{"formula": "amorphous InGaZnO4 (a-InGaZnO4)", "case": "In atom (neighbours O at 2.08, 2.12, 2.15 and 2.16 Å; nearest metal Zn at 3.12 Å; 2.91 Å from the defect) with the most spin in its sphere at an O vacancy holding one H (charge 0; as H on metal; the missing O was bonded to 3 In; nearest metals In at 2.0 Å, In at 2.2 Å, In at 2.3 Å, Zn at 3.1 Å and In at 3.1 Å)", "xc": "LAK on r²SCAN geometries", "remark": "a learned potential made the glass; the structure isn't a minimum in HSE06; it may ionize in a larger cell; this form is never the stable one in HSE06", "spin-up minus spin-down s-electron count in the atomic PAW sphere [electrons]": 0.084, "p-orbital spin population in the atom's PAW sphere [electrons]": 0.071, "d spin density integrated over the atom's PAW sphere [electrons]": 0.006}